Simulation summary

formula; symmetry; system; theory; remark; result; experiment
Rb2NaP; P63/mmc; -; r2SCAN meta-GGA; -; "elastic constant C13 9.88 GPa; elastic constant C33 21.62 GPa; elastic constant C44 10.30 GPa; Poisson's ratio from the Hill-averaged bulk and shear moduli 0.244; vL (polycrystal) 3.302 km s⁻¹; transverse acoustic velocity vT in polycrystalline form 1.921 km s⁻¹"; -
BeIn2SiN4; I-42m; -; r2SCAN meta-GGA; -; "elastic constant C13 137.2 GPa; elastic constant C33 278.9 GPa; elastic constant C44 114.1 GPa; Poisson's ratio from the Hill-averaged bulk and shear moduli 0.282; vL (polycrystal) 7.141 km s⁻¹; transverse acoustic velocity vT in polycrystalline form 3.933 km s⁻¹"; -
SrPdSb2O6; R3; -; r2SCAN meta-GGA; doubtful: the cell is unstable against strain in DFT; "elastic constant C13 7.78 GPa; elastic constant C44 6.16 GPa"; -
RbKNaP; P63mc; -; r2SCAN meta-GGA; -; "elastic constant C13 10.25 GPa; elastic constant C33 22.95 GPa; elastic constant C44 10.06 GPa; Poisson's ratio from the Hill-averaged bulk and shear moduli 0.246; vL (polycrystal) 3.707 km s⁻¹; transverse acoustic velocity vT in polycrystalline form 2.150 km s⁻¹"; -
Sr5Bi2OTe; P4/mmm; -; r2SCAN meta-GGA; -; "elastic constant C13 19.15 GPa; elastic constant C33 73.09 GPa; elastic constant C44 19.58 GPa; Poisson's ratio from the Hill-averaged bulk and shear moduli 0.233; vL (polycrystal) 3.632 km s⁻¹; transverse acoustic velocity vT in polycrystalline form 2.143 km s⁻¹"; -
V2CrCu; P4/mmm; -; HISS; -; "elastic constant C13 174.3 GPa; elastic constant C33 333.9 GPa; elastic constant C44 74.94 GPa; Poisson's ratio from the Hill-averaged bulk and shear moduli 0.353; vL (polycrystal) 6.598 km s⁻¹; transverse acoustic velocity vT in polycrystalline form 3.147 km s⁻¹"; -
TaPd2In; P4/mmm; on the lattice of ZrPd2In; HSE06 hybrid DFT; -; "elastic constant C13 79.17 GPa; elastic constant C33 131.3 GPa; elastic constant C44 22.66 GPa; Poisson's ratio from the Hill-averaged bulk and shear moduli 0.367"; -
NiAs-type AlAs; P63/mmc; -; DFT (PBEsol); -; "elastic constant C13 65.08 GPa; elastic constant C33 148.8 GPa; elastic constant C44 33.79 GPa; Poisson's ratio from the Hill-averaged bulk and shear moduli 0.317; vL (polycrystal) 5.492 km s⁻¹; transverse acoustic velocity vT in polycrystalline form 2.842 km s⁻¹"; AlAs (F-43m): Poisson's ratio = 0.27, longitudinal speed of sound = 5.7 km/s (approximate, derived from GaAs/AlAs superlattice line frequencies with elastic model, along growth axis, Raman folded acoustic phonons)